Calculated properties

clean Co(0001), ordered monolayer of the alcohol C10H5F17O (R-OH → RO* + ½ H2, R = 1H,1H,2H,2H-perfluorodecyl), coverage 3.81 molecules nm⁻², 2 per surface cell; r²SCAN+rVV10 on rev-vdW-DF2 geometries (remark: not checked against measurements); reaction energy per molecule (from the uncoated surface and the gas, negative if favourable) -1.77 eV; work function of the uncoated surface 5.12 eV
a-InGaO (In:Ga = 2:1), O atom (neighbours Ga at 1.85 Å (which has 4 O), In at 2.08 Å (5 O), In at 2.31 Å (5 O); 2.19 Å from the defect) at an O vacancy (charge +2; the missing O was bonded to 2 In and 2 Ga; nearest metals In at 2.1 Å, Ga at 2.2 Å, In at 2.2 Å, Ga at 2.5 Å and Ga at 3.7 Å), 1 eV broadening, energies calibrated against the measured ZnO peak; r²SCAN with a full core hole (remark: such values missed their lab check; a learned potential made the glass); onset of the O K-edge absorption (where the cross-section reaches 0.25 Mb) 530.91 eV; centroid of the O K-edge absorption (over 528 to 548 eV) 538.24 eV; peak energy of the O K-edge absorption (1st of 3 peaks) 533.8 eV; peak energy of the O K-edge absorption (2nd of 3 peaks) 537.8 eV; peak energy of the O K-edge absorption (3rd of 3 peaks) 544.2 eV
4H-carborundum, Si-Mg pair (SiC–MgSi), 4H polytype, charge +3, spin 1/2, on the quasi-cubic site of C and the quasi-cubic site of Si, about Cs symmetry, nucleus: Si with 4 C at 1.86 to 1.89 Å, 2.86 Å from the atom with the most spin, mean of 3 alike; PBEsol on HSE06 geometries (remark: the isotropic part lacks core polarization); isotropic ²⁹Si hyperfine coupling a -20.9 MHz; axial ²⁹Si hyperfine coupling b (A∥ = a + 2b) -1.80 MHz
Al(CH3)3Br* → Al(CH3)2Br* + CH3* on D0₂₃ ZrAl3(110) (Al-terminated); rev-vdW-DF2 (remark: this method missed its lab check; further bonds break past the saddle); activation barrier from the adsorbed reactant 0.36 eV
(Ca, Nb)-codoped w-GaN with Ca on 8.33% and Nb on 4.17% of cation sites, fully relaxed, single Ga42Ca4Nb2N48 SQS; DFT-r2SCAN (remark: not checked against measurements); electromechanical coupling kt² 2.7 %
layered hexagonal AlN co-doped with 16.7 cat% Zn and 16.7 cat% Hf, held flat, in-plane cell vectors of the wurtzite phase's (0001) plane scaled by +2% biaxial strain, one special quasi-random Al32Zn8Hf8N48 cell; r²SCAN+rVV10; volume per cation site 20.92 Å³; c/a ratio 1.372; mean in-plane stress (positive if tensile) -14.0 GPa
non-crystalline HfSiO4, reaction Hf-O + HBr → Hf-Br + H-O of one molecule with one Hf-O bond, attack on Hf bonded to 6 O, cleaving one typical 2.02 Å bond to O that links 3 Hf, at 113° and 147° to that bond; r²SCAN+rVV10 (remark: this method missed its lab check on reaction energies; a learned potential made the glass; other bonds change too; the search is unsure in glasses with a metal; the molecule splits at another bond first; the attacked bond doesn't fully break); free energy of reaction (each gas at 1 bar, 25 °C) 1.52 eV; free energy of reaction (each gas at 1 bar, 400 °C) 2.13 eV; free energy of reaction (each gas at 1 bar, 900 °C) 2.94 eV
a-InGaO (In:Ga = 3:1), In atom (bonded to 4 O; to 5 O without the defect; 2.29 Å from the defect) at an O vacancy (charge 0; the missing O was bonded to 2 In and 1 Ga; nearest metals In at 1.6 Å, Ga at 1.6 Å, In at 2.3 Å, In at 3.2 Å and Ga at 3.5 Å); HSE06 on r²SCAN geometries (remark: such values missed their lab check, which had only other elements; a learned potential made the glass); quadrupole coupling C_Q of ¹¹⁵In -389 MHz
the reaction AlCl3* → AlCl2* + Cl* on Al/Co-terminated CoAl(110) precovered with 17.6 Co per nm², 0.91 nm² cell; harmonic transition-state theory on r²SCAN+rVV10//rev-vdW-DF2 (remark: the same calculation in rev-vdW-DF2 missed its lab check on clean surfaces' barriers; the energy of spin polarization is rev-vdW-DF2's; no saddle was found on the path; the slab's lower magnetic state isn't used; may be too fast, as any rise to the separated fragments isn't counted; further bonds break past the saddle); log10 of the reaction probability per collision from the gas (300 °C) 0.0
bare Rh(111), surface Rh atom (bonded to 9 Rh, and to Cl of the adsorbate; level with the adsorbate-free surface's top heavy atom; one of 5 alike) beside reacted GaCl3 (split into ClGa (on Rh) and 2 × Cl (on Rh)), coverage 1.01 per nm²; PBEsol ΔSCF on r²SCAN+rVV10 geometries (remark: its lab check passed, but had no case like this; other products may be lower); core-level Rh 3d5/2 binding energy (from the Fermi level, calibrated to one measured line) 306.93 eV; core-level Rh 3d5/2 binding-energy shift (relative to the substrate's own line) -0.29 eV
monoclinic hafnium(IV) oxide (space group P2_1/c), Ta-Ca pair (TaHf–CaHf), charge 0, spin 1/2, about C1 symmetry, nucleus: Hf with 7 O at 2.02 to 2.36 Å, 2.04 Å from the atom with the most spin; DFT-HSE06 (remark: this charge is never the stable one); net spin on the atom (in its Voronoi cell) -0.016 electrons; net s spin on the atom (in its PAW sphere) -0.001 electrons; net p spin on the atom (in its PAW sphere) -0.001 electrons; net d spin on the atom (in its PAW sphere) -0.015 electrons
amorphous InGaZnO4 (a-InGaZnO4), In atom (neighbours O at 2.07, 2.16, 2.18, 2.19, 2.33 and 2.36 Å; nearest metal Ga at 3.15 Å; 3.94 Å from the defect) at an O vacancy with one H 2.5 Å away (charge 0; as H on metal; the missing O was bonded to 2 In and 2 Zn; the metals nearest to the vacant site are In at 2.3 Å, Zn at 2.4 Å, Zn at 2.4 Å, In at 2.8 Å and Zn at 2.9 Å); LAK on r²SCAN geometries (remark: not checked against measurements; a learned potential made the glass; it may ionize in a larger cell; the isotropic part lacks core polarization; this form is never the stable one in HSE06); isotropic ¹¹⁵In hyperfine coupling 186 MHz; principal ¹¹⁵In hyperfine value (smallest in size) 184 MHz; principal ¹¹⁵In hyperfine value (middle in size) 185 MHz; principal ¹¹⁵In hyperfine value (largest in size) 188 MHz
gaseous IrCl2Br2, name: dibromodichloroiridium; G0W0@ωB97X-D3(BJ)//ωB97X-D3(BJ) (remark: not checked against measurements; a ground state's spin is unsure); binding energy of occupied level 1 (counted from the highest, with levels of like energy grouped) 9.5 eV; binding energy of occupied level 2 (counted from the highest, with levels of like energy grouped) 9.6 eV; binding energy of occupied level 3 (counted from the highest, with levels of like energy grouped) 9.8 eV; binding energy of occupied level 4 (counted from the highest, with levels of like energy grouped) 9.8 eV; binding energy of occupied level 5 (counted from the highest, with levels of like energy grouped) 10.0 eV; binding energy of occupied level 6 (counted from the highest, with levels of like energy grouped) 11.1 eV
reaction tmeda* → CH3N(CH2)CH2CH2N(CH3)CH3* + H* on Al-terminated Ni2Al3(10-11), tmeda: tetramethylethylenediamine; harmonic transition-state theory on optB88-vdW//rev-vdW-DF2 (remark: the same calculation in rev-vdW-DF2 missed its lab check on barriers); log10 of the forward rate constant in s⁻¹ (200 °C) 0.9; log10 of the forward rate constant in s⁻¹ (300 °C) 3.0; log10 of the forward rate constant in s⁻¹ (400 °C) 4.5; log10 of the backward rate constant in s⁻¹ (300 °C, per site at unit coverages) -3.4; log10 of the reaction probability per collision from the gas (300 °C) -2.0
In-Ga-Zn oxide (amorphous, 3:1:1 metal atomic ratio), O atom (bonded to 3 In; 3.17 Å from the defect) at an O vacancy (charge 0; the missing O was bonded to 2 In and 2 Zn; nearest metals Zn at 1.4 Å, Zn at 1.5 Å, In at 2.4 Å, In at 2.6 Å and Zn at 3.6 Å); DFT-r2SCAN (remark: not checked against measurements; a learned potential made the glass; with the core hole its sign may differ); initial-state O 1s binding-energy shift (relative to its element's mean in the defect-free film) -0.25 eV; initial-state O 1s binding-energy shift (relative to the same atom without the defect) 0.09 eV
H-terminated Si0.5Ge0.5(100)-(2×1) with one H per dimer atom, etch step (*Ge)2(*SiH)Ge• + CH3F(g) → (*Ge)2(*SiH)GeF + CH3(g) (the dangling bond taking F from CH3F), lateral cell size: 1.22 nm²; r²SCAN+rVV10 (remark: one random arrangement of the alloy); Ge-F distance at the transition state (a bond that the reaction forms) 2.04 Å; F-C distance at the transition state (a bond that the reaction breaks) 1.76 Å; lower bound on the transition state's imaginary frequency 655 cm-1
amorphous Ga2O3 (a-Ga2O3), O atom (bonded to 3 Ga; 3.49 Å from the defect) at an O vacancy holding one H (charge +1; as H on metal; the missing O was bonded to 3 Ga; nearest metals Ga at 1.6 Å, Ga at 2.8 Å, Ga at 3.0 Å, Ga at 3.1 Å and Ga at 3.3 Å); HSE06 on r²SCAN geometries (remark: such values missed their lab check; a learned potential made the glass); quadrupole coupling C_Q of ¹⁷O 4.69 MHz
substitutional zinc (Zn_Al) near the interface in an amorphous Al2O3-on-In3GaZn2O8 stack, both layers amorphous, at a depth of 0.3 Å in amorphous Al2O3 from interface 1, 4-fold coordinated by O; DFT-HSE06 (remark: one site in one model); net spin moment (charge state -1) 0.00 μB; length of the Zn atom's shortest bond, to O (charge state -1) 1.932 Å; intrinsic atomic orbital (IAO) charge of the Zn atom (charge state -1) 1.55 e
hydroxylated α-Al2O3(0001) termination with 15.3 μ-OH/nm², Cl atom (bonded to Nb; accepting an H bond from O; one of 5 alike) of intact adsorbed NbCl5, surface coverage 0.73 nm⁻²; PBEsol ΔSCF on r²SCAN+rVV10 geometries (remark: its lab check passed, but had no case like this; a bond of the surface opens); core-level Cl 2p3/2 binding energy (from the vacuum level of the adsorbate-free surface, calibrated to one measured line) 203.11 eV
diamond(111), with one H on each top C atom, after replacing 4.6 H per nm² by Cl, removal of one surface atom as CCl(g), 0.88 nm² cell; RPBE//r²SCAN+rVV10 (remark: not checked against measurements; an upper bound); removal energy (at the easiest site found, with any ligands taken from the surface) 8.63 eV
cubic Y2O3 (space group Ia-3), Ca on Y's site next to N on O's site, charge +1, spin 1/2, on the Y site with 6 O at a mean 2.28 Å, about C1 symmetry, nucleus: O with 4 Y at 2.27 to 2.33 Å, 2.89 Å from the atom with the most spin; DFT-HSE06; net p spin on the atom (in its PAW sphere) 0.015 electrons
exchange reaction TiBr4(g) + TiCl4(g) → TiBr3Cl(g) + TiBrCl3(g); ωB97X-D3(BJ); Ti-Br distance (reacting bond in the first reactant) 2.30 Å; Ti-Br Mayer bond order (reacting bond in the first reactant) 1.24; Hirshfeld charge on the Ti in the first reactant 0.30 e; Ti-Cl distance (reacting bond in the second reactant) 2.16 Å; Ti-Cl Mayer bond order (reacting bond in the second reactant) 1.20; Hirshfeld charge on the Ti in the second reactant 0.42 e
silicon dangling bond back-bonded to three oxygen atoms near the interface of SiO2 with Si(110), 4.3 Å into the amorphous SiO2 from interface 2, total charge 0, reaction: Si-H + H2O → Si-OH + H2; r²SCAN+rVV10 (remark: one path at one site in one model; may include a change elsewhere in the stack; the reactants have a lower arrangement; not checked against measurements); energy of the initial state relative to the neutral passivated site alone and H2O in the gas 0.14 eV
interfacial Ge dangling bond (O₂Ge back-bonds) at the Ge(001)/GeO2 interface, structural model 2, 1.1 Å into the amorphous GeO2 from interface 1, total charge 0, reaction: Ge• + HCl → Ge-Cl + H; HISS (remark: one path at one site in one model; may include a change elsewhere in the stack; not checked against measurements); reaction energy from separated reactants to separated products 1.09 eV
the reaction SiH3Cl* → SiH3* + Cl* on Si-terminated IrSi(011) (axes b < a < c) precovered with 5.1 F per nm², 1.57 nm² cell; RPBE//rev-vdW-DF2 (remark: it may split as it lands; the reactant is unbound in this method, so this means little); activation barrier from the adsorbed reactant 2.05 eV
interstitial H near the interface of SiO2 on relaxed Si0.25Ge0.75(001), 0.4 Å deep in Si0.25Ge0.75 from interface 1, bonded to 2 Si in the +1 charge state and to 1 Si in the -1 state; DFT-HSE06 (remark: one site in one model; a metastable level; this method missed its lab check; includes rebonding); vertical level above valence band of Si0.25Ge0.75 (charge 0 to +1) -0.23 eV; relaxation energy after the vertical transition (charge 0 to +1) 0.96 eV; mass-weighted displacement ΔQ between the charge states (+1/0) 4.4 amu^½ Å
SiH2I2 adsorbed on Si-terminated CoSi2(111) precovered with 6.3 I per nm², periodic surface cell of 1.12 square nanometres; rev-vdW-DF2 (remark: the layer has a lower arrangement that the search missed); I-Si bond length within the adsorbate 2.46 Å; Si-H bond length within the adsorbate 1.49 Å
Cl_i in amorphous In2O3, site where it relaxes to chloride at q = -1, with Cl–In bonds of 2.48 and 2.82 Å, Fermi level at the CBM, referenced to ½Cl2; DFT-HSE06 (remark: a learned potential made the glass; not checked against measurements; one site in one model); formation energy (charge -1) -1.06 eV
Ga–N bond cleavage in GaF2(H2O)-NHGa(OH)2(H2O) (a cluster model of GaN) by OH⁻ in aqueous solution, explicit solvation by 3 extra waters, 1 molar etchant, hydrolytic mechanism; ωB97M-V/SMD//B3LYP-D4 (remark: this method missed its lab check; the metal has fewer neighbors than in many solids, so may react far more easily than its film; the metal may hold too few waters; ωB97M-V's barriers on metals are below measured ones; forms with a further bridge, which can be much lower, were left out); Gibbs energy barrier at 25 °C (largest rise from the reactants or any minimum reached first) 52.6 kJ/mol; log10 of the Eyring rate per bond in s⁻¹ (25 °C, 1 mol/L of etchant) 3.6
clean GaN(10-10), gain peak (mostly the rock of CH3 bonded to N; the 4th highest in wavenumber of 4 such) in the infrared difference spectrum (after less before, reacting groups only, field normal to the surface, 20 cm-1 line width) of the step Hf(NMe2)4 → Hf(NMe2)3* + NMe2*, slab model with a cell area of 1.0 nm²; r²SCAN+rVV10 (remark: the product may have lower forms); harmonic wavenumber 1072 cm-1
gaseous SiF, name: fluorosilylidyne radical; binary-encounter-Bethe (BEB) theory on G0W0 levels//ωB97X-D3(BJ) (remark: not checked against measurements); electron energy at the peak of the ionization cross section 69 eV
a-InGaO (In:Ga = 1:2), In atom (bonded to 5 O at 2.04 to 2.25 Å), quenched sample no. 6, free of defects; HSE06 on r²SCAN geometries (remark: such values missed their lab check, which had only other elements; a learned potential made the glass); quadrupole coupling C_Q of ¹¹⁵In -243 MHz